First-principles data

crystal & case & method & remark & result \\
\hline
initially bare rutile-phase GeO$_{2}$(110) with O replaced by Cl (2 Cl per O) at an areal density of 3.7 O nm⁻² & reaction O(surface) + 2 HCl(g) → 2 Cl(surface) + H2O(g), 1.07 nm² cell & RPBE//r2SCAN+rVV10 & not checked against measurements; sensitive to the slab's thickness & mean reaction energy between zero coverage and this coverage 0.12 eV; mean energy of reaction for raising the coverage from 2.8 per nm² to this value 1.20 eV \\
β-Si$_{3}$N$_{4}$(10$\bar{1}$0) with 6.8 HBr/nm² adsorbed on the bare surface & reaction HBr(g) → HBr(surface, split or whole), 1.32 nm² cell & HSE06//r2SCAN+rVV10 & not checked against measurements; a rebuilt layer, which a real surface needn't reach & mean reaction energy between zero coverage and this coverage -2.41 eV; mean energy of reaction for raising the coverage from 4.5 per nm² to this value -0.30 eV \\
gold (100) surface, bare before adsorption, with 3.0 × 10¹⁴ Cl atoms/cm² adsorbed & reaction HCl(g) → Cl(surface) + 1/2 H2(g), 1.34 nm² cell & rev-vdW-DF2//r2SCAN+rVV10 & r2SCAN+rVV10 missed its lab check & mean reaction energy between zero coverage and this coverage -0.45 eV \\
tetragonal SrTiO$_{3}$(001) with a TiO$_{2}$ top layer, originally bare, after O-to-Cl substitution of 5.0 O per nm² at 2 Cl per replaced O & reaction O(surface) + 2 HCl(g) → 2 Cl(surface) + H2O(g), 1.21 nm² cell & (RPA+rSE)@PBEsol//r2SCAN+rVV10 & not checked against measurements; a rebuilt layer, which a real surface needn't reach; rSE may overbind here & mean reaction energy between zero coverage and this coverage -1.28 eV \\
initially bare α-quartz SiO2(0001), closed by siloxane bridges, after replacing 1.4 O per nm² by S & reaction O(surface) + 1/2 S2(g) → S(surface) + 1/2 O2(g), 1.44 nm² cell & rev-vdW-DF2//r2SCAN+rVV10 & not checked against measurements & mean reaction energy between zero coverage and this coverage 3.21 eV \\
0.9 Cl atoms nm⁻² on initially bare CoSi$_{2}$(111) ending in a Si-Co-Si trilayer & reaction 1/2 Cl2(g) → Cl(surface), 1.10 nm² cell & RPBE//r2SCAN+rVV10 & not checked against measurements & mean reaction energy between zero coverage and this coverage -1.48 eV \\
diamond(111), with one H on each top C atom, after adsorbing 1.1 O per nm² & reaction 1/2 O2(g) → O(surface), 0.88 nm² cell & r2SCAN+rVV10 & this method missed its lab check on metals & mean reaction energy between zero coverage and this coverage -1.65 eV \\
Ir(111)-(2×2)-O (0.25 ML O in fcc hollows) with 3.9 F per nm² adsorbed & reaction F(g) → F(surface), 1.02 nm² cell & RPBE//r2SCAN+rVV10 & r2SCAN+rVV10 missed its lab check & mean reaction energy between zero coverage and this coverage -3.15 eV \\